rev-vdW-DF2 run on dimerized Si(100) slab (2×1 reconstruction, one terminal H per dimer atom), band of the bend of SiH bonded to Ru and three Si (the higher in wavenumber of 2 such; one mode per cell) at the reacting site after the step Si-H* + RuCp2 → Si-Ru(C5H5)* + CpH, 1.2 nm² surface cell (remark: not checked against measurements; the product may have lower forms) finished: infrared intensity (per cell, field normal to the surface) = 13 km/mol
DFT-PBEsol run on hydroxylated m-HfO₂(1̄11) with 2.3 terminal and 2.3 bridging OH groups per nm², band of the O-H stretch of hydrogen-bonded OH bonded to two Hf (one mode per cell) at the reacting site before the step O-H* + SiMe3Cl → O-SiMe3* + HCl, 1.3 nm² surface cell (remark: not checked against measurements) finished: infrared intensity (per cell, field normal to the surface) = 47 km/mol
r2SCAN+rVV10 run on α-cristobalite SiO2(101) with 4.9 single silanols per nm², band of the Si-O stretch of OH bonded to Si (mixed with the bend of OH bonded to Si; one mode per cell) at the reacting site after the step O-HfCl3* + H2O → O-HfCl2(OH)* + HCl (earlier: HfCl4 binds at O-H and loses Cl as HCl), 1.6 nm² cell (remark: not checked against measurements; the product may have lower forms) finished: infrared intensity (per cell, field normal to the surface) = 59 km/mol
DFT-PBEsol run on (0001) surface of β-Si₃N₄ bearing 6.0 NH₂ and 6.0 NH per square nanometer, band of the rock of NH2 bonded to Si (4 modes per cell) at the reacting site before the step N-H* + Hf(MeCp)2Me(OMe) → N-Hf(MeCp)2(OMe)* + CH4, 1.5 nm² surface cell (remark: not checked against measurements; rough, from few k-points) finished: infrared intensity (per cell, summed over both in-plane directions) = 370 km/mol